Calculated properties

Q: What does r2SCAN give for Ta2NbPN in Cmcm?
A: The compression modulus is 267 GPa.